Computed values

When Ti3B4 [Immm] is calculated with r2SCAN, the phonon energy below which half of the resistivity at 77 K lies is 34 meV.
We ran r2SCAN on magnesium hexafluorotitanate [R-3, No. 148] and found that its highest phonon frequency is 734 cm-1, its highest longitudinal phonon frequency at gamma is 734 cm-1, its mean phonon frequency is 317 cm-1, its Debye temperature of the mean phonon frequency is 608 K, its widest phonon gap is 62 cm-1 and its zero point energy is 58.9 meV/atom.
When calcium zirconium phosphate [R-3, No. 148] is calculated with r2SCAN, the mean on site force constant (Ca) is 86 N/m, the mean on site force constant (Zr) is 407 N/m, the mean on site force constant (P) is 1019 N/m and the mean on site force constant (O) is 351 N/m.
When positive charge carriers (holes) in Ag3GeF7 [Cm, No. 8] is calculated with r²SCAN + SOC (remark: The undoped crystal's own electrons and holes change the coefficient by 10 μV/K or more up to 10¹⁹ per cm³ at 900 K, and the second set's often at heavier doping and lower temperature too. Those values hang on the gap, and on giving electrons and holes the same relaxation time. r2SCAN usually makes a gap too narrow. HSE06 gives these bands a gap of 2.51 eV; The holes are so heavy that they may hop rather than move in bands, which the calculation assumes), the Seebeck coefficient at 900 K (doping 1e+18 per cm³) is 176 μV/K, the Seebeck coefficient at 900 K (doping 1e+19 per cm³) is 604 μV/K, the Seebeck coefficient at 900 K (doping 1e+20 per cm³) is 416 μV/K and the Seebeck coefficient at 900 K (doping 1e+21 per cm³) is 214 μV/K.
We ran r2SCAN on scheelite-type strontium chromate (calculated at 600 K) and found that its lattice thermal conductivity (a) is 1.7 W/(m K), its lattice thermal conductivity (b) is 1.7 W/(m K) and its lattice thermal conductivity (c) is 1.3 W/(m K).
When scandium(III) chloride [R-3, No. 148] (calculated at 300 K) is calculated with r²SCAN+rVV10, the median free path (heat carriers) is 17 nm, the median speed (heat carriers) is 2.2 km/s and the median lifetime (heat carriers) is 6.7 ps.
We ran HSE06 + SOC on holes in α-LiAlO2 [R-3m] and found that its highest power factor over relaxation time (300 K) is 28 ×10¹⁰ W/(m K² s), its highest power factor over relaxation time (600 K) is 62 ×10¹⁰ W/(m K² s) and its highest power factor over relaxation time (900 K) is 90 ×10¹⁰ W/(m K² s).
We ran r2SCAN on La6TeO12 [R-3, No. 148] and found that its rms displacement at 298 K (La, c) is 0.069 Å, its rms displacement at 298 K (La, perpendicular to c) is 0.071 Å, its rms displacement at 298 K (Te, c) is 0.057 Å, its rms displacement at 298 K (Te, perpendicular to c) is 0.059 Å, its rms displacement at 298 K (O, c) is 0.086 Å and its rms displacement at 298 K (O, perpendicular to c) is 0.088 Å.
We ran r2SCAN on Y3RhO6 [R-3] (at 300 K) and found that its median free path (heat carriers) is 90 nm, its median speed (heat carriers) is 3.1 km/s and its median lifetime (heat carriers) is 27 ps.
When Ca4GeSe5 [I4, No. 79] is calculated with r²SCAN+rVV10 and r²SCAN, the largest longitudinal e is 0.48 C/m², the largest longitudinal d is 8.2 pC/N, the largest shear d is 19.4 pC/N, the size of hydrostatic d is 3.9 pC/N, the largest longitudinal g is 38.6 mV m/N and the largest thickness coupling k2 is 1.3 %.
We ran r²SCAN+U on CaCoF6 [R-3, No. 148] (calculated at 300 K) and found that its median free path (heat carriers) is 10 nm, its median speed (heat carriers) is 3.1 km/s and its median lifetime (heat carriers) is 3.5 ps.
When alpha-triphosphorus pentanitride [C2/c, No. 15] is calculated with r2SCAN, the rms displacement at 298 K (P, a) is 0.054 Å, the rms displacement at 298 K (P, b) is 0.061 Å, the rms displacement at 298 K (P, c) is 0.054 Å, the rms displacement at 298 K (N, a) is 0.083 Å, the rms displacement at 298 K (N, b) is 0.095 Å and the rms displacement at 298 K (N, c) is 0.088 Å.